DFT results

When Ba₃In₂O₆ (I4/mmm, No. 139) (uniaxially strained by -1% along [110]) is calculated with DFT-r2SCAN, the average strain perpendicular to the loading direction is 0.259 %.
We ran BLYP on Sc₂NbZn (P4/mmm, No. 123) (lattice parameters set to Sc₂ZrZn values) and found that its computed E_g is 0.00 eV.
When Mg2C (Fm-3m) (+2.25% biaxial strain in the (110) plane, other dimensions held) is calculated with DFT (LDA), the static dielectric constant κ is 17.8.
We ran DFT-r2SCAN on SnGeO₄ (P2/c, No. 13) and found that its computed E_g is 2.42 eV.